{"formula": "BrEu₂O₂", "sg": "No. 12", "xc": "r2SCAN", "mean Bader charge (Eu) [e]": 1.80, "mean Bader charge (O) [e]": -1.39, "mean Bader charge (Br) [e]": -0.82}